First-principles data

According to r2SCAN, Rh2PtSn2 (space group Cmc21) has a DOS at the Fermi level of 0.42 per eV per atom.
According to r2SCAN, La5Pt (space group Cm) has a Drude plasma frequency of 2.09 eV, an rms electron group velocity at E<sub>F</sub> of 2.58 ×10⁵ m/s, a ρ<sub>0</sub> × λ of 31.3 ×10⁻¹⁶ Ω m², a smallest intraband plasma frequency of 1.48 eV, a largest principal plasma frequency of 2.41 eV and a ρλ along the most favorable axis of 24.5 ×10⁻¹⁶ Ω m².
At the r²SCAN+rVV10 level, C4H4ON2S (space group P-1) shows a mean Bader charge on carbon atoms of 0.66 e, a mean Bader charge on hydrogen atoms of 0.33 e, a mean Bader charge on oxygen atoms of -1.24 e, a mean Bader charge on nitrogen atoms of -1.34 e and a mean Bader charge on sulfur atoms of -0.04 e.
According to r2SCAN, Ta4AlGe (space group I422) (remark: metallic, and in good metals electrons carry most of the heat) has an electronic contribution to the thermal conductivity at 300 K (Wiedemann–Franz law) of 14 W m⁻¹ K⁻¹, a Pugh's ratio B/G of 1.75, a longitudinal wave speed c<sub>L</sub> of 5.15 km/s, a transverse speed of sound of 2.94 km/s, a Debye velocity of 3.26 km/s, a Debye temperature θ<sub>D</sub> of 379 K and a κ<sub>min</sub> of 0.93 W m⁻¹ K⁻¹.
At the r2SCAN level, Ba2Pd3Si5 (space group Ibam) shows a 5p orbital population per Ba atom (occupied states) of 5.9, a centre of gravity of the occupied Ba 5p states with respect to the Fermi energy of -13.09 eV, a 4d orbital population per Pd atom (occupied states) of 9.3, a centre of gravity of the occupied Pd 4d states with respect to the Fermi energy of -3.64 eV, a 3p orbital population per Si atom (occupied states) of 3.0 and a centre of gravity of the occupied Si 3p states with respect to the Fermi energy of -3.26 eV.
At the r²SCAN+U level, Ru<sub>2</sub>NiSrO<sub>8</sub> (space group C2/m, monoclinic) shows a mean Bader charge on strontium atoms of 1.71 e, a mean Bader charge on nickel atoms of 1.42 e, a mean Bader charge on ruthenium atoms of 2.12 e and a mean Bader charge on oxygen atoms of -0.92 e.
According to r2SCAN, ThOI (space group R-3m, rhombohedral) has a r2SCAN gap without SOC of 0.66 eV.
According to r2SCAN, Y<sub>6</sub>As<sub>2</sub>PS<sub>3</sub> (space group C2/m, monoclinic) has a hyperbolic window width of 0.00 eV and an absorptive part ε<sub>2</sub> of the interband dielectric function averaged from 800 to 2500 nm of 2.4.
According to r2SCAN, MgPdSn (space group F-43m) has a mean Bader charge on magnesium atoms of 1.57 e, a mean Bader charge on palladium atoms of -1.55 e and a mean Bader charge on tin atoms of -0.03 e.
At the r2SCAN level, In<sub>4</sub>MgY<sub>5</sub> (space group P4/mmm, tetragonal) shows a mean Y Bader volume of 19.4 Å3, a mean Mg Bader volume of 26.5 Å3 and a mean In Bader volume of 35.6 Å3.
According to r²SCAN + spin-orbit coupling, Mn<sub>4</sub>Te<sub>3</sub>Se (space group P-6m2, hexagonal) has a MAE/V of -0.58 MJ/m³ and an anisotropy energy E<sub>ani</sub> of -0.17 meV per magnetic atom.
At the r2SCAN level, Pd5InGe (space group P4/mmm) shows an incompressibility of 160 GPa.
According to r2SCAN, Sn<sub>3</sub>AgSr (space group Cmcm, orthorhombic) has a formation enthalpy of -0.32 eV atom⁻¹.
At the r2SCAN level, Cd<sub>2</sub>CaLiF<sub>8</sub> (space group Pmmm, orthorhombic) shows an average volume per atom of 12.5 Å3/atom.
According to r²SCAN+rVV10, Bi<sub>2</sub>PdLa (space group P4/nmm, tetragonal) has a formation enthalpy of -0.82 eV atom⁻¹.
According to r2SCAN, YLa<sub>3</sub>S<sub>4</sub> (space group Cmmm, orthorhombic) has an absorption cross section per unit volume of a small sphere in water from 400 to 700 nm of 52 μm²/μm³ and an absorption cross section per unit volume of a small sphere in water from 700 to 1350 nm of 8.0 μm²/μm³.